{"compound": "clean Mo(110)", "system": "Si atom (in C2H6FSi; bonded to F and 2 C, and to 2 Mo of the surface) of reacted SiMe3F (split into C2H6FSi (on Mo) and CH3 (on Mo)), θ = 0.89 nm⁻²", "method": "r2SCAN ΔSCF on r2SCAN+rVV10 geometries", "remark": "not checked against measurements; other products may be lower", "core-level Si 2p3/2 binding-energy shift (relative to Si bonded to F and 3 C in gaseous SiMe3F, after adding the adsorbate-free surface's work function) [eV]": -1.84, "initial-state part of the Si 2p3/2 shift (relative to Si bonded to F and 3 C in gaseous SiMe3F, after adding the adsorbate-free surface's work function) [eV]": 1.25, "final-state (screening) part of the Si 2p3/2 shift (relative to Si bonded to F and 3 C in gaseous SiMe3F, after adding the adsorbate-free surface's work function) [eV]": -3.09}
{"compound": "clean Cu(111)", "system": "Si atom (bonded to 2 H and 2 N, and to 2 Cu of the surface) of intact adsorbed SiH2(NMe2)2, θ = 1.14 nm⁻²", "method": "r2SCAN ΔSCF on r2SCAN+rVV10 geometries", "remark": "not checked against measurements", "core-level Si 2p3/2 binding-energy shift (relative to Si bonded to 2 H and 2 N in gaseous SiH2(NMe2)2, after adding the adsorbate-free surface's work function) [eV]": -0.68, "initial-state part of the Si 2p3/2 shift (relative to Si bonded to 2 H and 2 N in gaseous SiH2(NMe2)2, after adding the adsorbate-free surface's work function) [eV]": 2.23, "final-state (screening) part of the Si 2p3/2 shift (relative to Si bonded to 2 H and 2 N in gaseous SiH2(NMe2)2, after adding the adsorbate-free surface's work function) [eV]": -2.91}
{"compound": "clean monoclinic ZrO2(-111) surface", "system": "Si atom (in SiH3; bonded to 3 H, and to O of the surface) of reacted SiH3Cl (split into SiH3 (on O) and Cl (on Zr)), θ = 0.75 nm⁻²", "method": "HSE06 ΔSCF on r2SCAN+rVV10 geometries", "remark": "not checked against measurements; other products may be lower", "Si 2p3/2 binding energy shift relative to Si bonded to 3 H and Cl in gas-phase SiH3Cl [eV]": -1.63}
{"compound": "C-type (bixbyite) In2O3(111) without adsorbates", "system": "Si atom (bonded to 2 N and 2 C) of intact adsorbed SiMe2(NMe2)2, θ = 0.56 nm⁻²", "method": "r2SCAN ΔSCF on r2SCAN+rVV10 geometries", "remark": "not checked against measurements", "Si 2p3/2 CLS w.r.t. Si coordinated to 2 N and 2 C in the free Me2Si(NMe2)2 molecule [eV]": 1.14, "initial-state part of the Si 2p3/2 shift (relative to Si bonded to 2 N and 2 C in gaseous SiMe2(NMe2)2) [eV]": 2.27, "final-state (screening) part of the Si 2p3/2 shift (relative to Si bonded to 2 N and 2 C in gaseous SiMe2(NMe2)2) [eV]": -1.13}
{"compound": "OH/H-terminated Ge(100)-(2×1) (one of each per dimer, all OH on the same side of the dimer row)", "system": "Si atom (in C4H13N2Si; bonded to H and 2 N, and to O of the surface) of the adsorbed product of the step O-H* + SiH(NMe2)3 → O-SiH(NMe2)2* + HNMe2, θ = 0.78 nm⁻²", "method": "r2SCAN ΔSCF on r2SCAN+rVV10 geometries", "remark": "not checked against measurements; the product may have lower forms", "ΔBE(Si 2p3/2) relative to Si bonded to H and 3 N in gas-phase SiH(NMe2)3 [eV]": -0.42, "initial-state part of the Si 2p3/2 shift (relative to Si bonded to H and 3 N in gaseous SiH(NMe2)3) [eV]": 0.92, "final-state (screening) part of the Si 2p3/2 shift (relative to Si bonded to H and 3 N in gaseous SiH(NMe2)3) [eV]": -1.34}
{"compound": "hydroxylated (001) face of anatase-phase TiO2 bearing 4.7 terminal OH groups per square nanometer", "system": "Si atom (bonded to 3 H and N; one of 2 alike) of intact adsorbed trisilylamine, θ = 0.78 nm⁻²", "method": "PBEsol ΔSCF on r2SCAN+rVV10 geometries", "remark": "not checked against measurements; the real surface's full reconstruction is left out", "Si 2p3/2 binding energy shift relative to Si bonded to 3 H and N in gas-phase SiH3(NSi2H6) [eV]": -0.76}
{"compound": "F-terminated monoclinic HfO2(001) (7.6 bridging F/nm²)", "system": "Si atom (bonded to 2 N and 2 C) of intact adsorbed SiMe2(NMe2)2, θ = 0.95 nm⁻²", "method": "PBEsol ΔSCF on r2SCAN+rVV10 geometries", "remark": "not checked against measurements; one of several forms of this termination; the surface is metastable, as it has a lower form", "Si 2p3/2 CLS w.r.t. Si coordinated to 2 N and 2 C in the free Me2Si(NMe2)2 molecule [eV]": 0.70}
{"compound": "amorphous SiO2 with 4.1 OH per nm²", "system": "Si atom (in CH5OSi; bonded to H, O and C, and to O of the surface) of the adsorbed product of the step O-SiHMe(OEt)* + H2O → O-SiHMe(OH)* + EtOH (earlier: SiHMe(OEt)2 binds at O-H and loses OEt as EtOH), coverage 0.69 per nm²", "method": "r2SCAN ΔSCF on r2SCAN+rVV10 geometries", "remark": "not checked against measurements; one small patch, and a learned potential made the glass; the surface is metastable, as it has a lower form; the product may have lower forms", "core-level Si 2p3/2 binding-energy shift (relative to Si bonded to H, 2 O and C in gaseous SiHMe(OEt)2) [eV]": 0.73, "initial-state part of the Si 2p3/2 shift (relative to Si bonded to H, 2 O and C in gaseous SiHMe(OEt)2) [eV]": 1.21, "final-state (screening) part of the Si 2p3/2 shift (relative to Si bonded to H, 2 O and C in gaseous SiHMe(OEt)2) [eV]": -0.48}
{"compound": "bare C54-TiSi2(001)", "system": "Si atom (bonded to 2 H, and to 2 Si and Ti of the surface) of intact adsorbed SiH2, coverage 0.64 per nm²", "method": "r2SCAN ΔSCF on r2SCAN+rVV10 geometries", "remark": "not checked against measurements; the thin slab distorts; the surface is metastable, as it has a lower form", "E_B(Si 2p3/2) + Φ(adsorbate-free surface) − E_B(Si 2p3/2 of Si bonded to 2 H in gas-phase SiH2) [eV]": -4.82, "Si 2p3/2 binding-energy shift excluding final-state relaxation, with the pre-adsorption surface work function added (reference: Si bonded to 2 H in gas-phase SiH2) [eV]": -0.57, "final-state (FS) term of the Si 2p3/2 CLS (ref. Si bound to 2 H in SiH2 gas, adsorbate-free surface WF added) [eV]": -4.25}
{"compound": "clean Ta(110)", "system": "Si atom (in H3NSi3; bonded to H and N, and to 2 Ta of the surface) of reacted trisilylamine (split into H3NSi3 (on Ta) and 6 × H (on Ta)), θ = 0.81 nm⁻²", "method": "PBEsol ΔSCF on r2SCAN+rVV10 geometries", "remark": "not checked against measurements; other products may be lower", "vacuum-referenced Si 2p3/2 BE shift (adsorbate-free substrate's work function added) from the gas-phase SiH3(NSi2H6) value for Si with bonds to 3 H and N [eV]": -2.63}
{"compound": "(0001) face of wurtzite-structure ZnO after hydroxylation, carrying 5.6 OH bridges per nm²", "system": "Si atom (in SiH3; bonded to 3 H, and to O of the surface) of the adsorbed product of the step O-H* + SiH3(NiPr2) → O-SiH3* + HNiPr2, θ = 0.92 nm⁻²", "method": "PBEsol ΔSCF on r2SCAN+rVV10 geometries", "remark": "not checked against measurements; the slab has an unscreened polarization field; the product may have lower forms", "Si 2p3/2 binding energy shift relative to Si bonded to 3 H and N in gas-phase SiH3(NiPr2) [eV]": -1.88}
{"compound": "bare α-Al2O3(0001)", "system": "Si atom (bonded to 2 H, and to O and Al of the surface) of intact adsorbed SiH2, coverage 0.73 per nm²", "method": "HSE06 ΔSCF on r2SCAN+rVV10 geometries", "remark": "not checked against measurements; at best metastable, as a reacted form is lower", "Si 2p3/2 core-level shift with respect to Si bound to 2 H atoms in gaseous SiH2 [eV]": -2.90}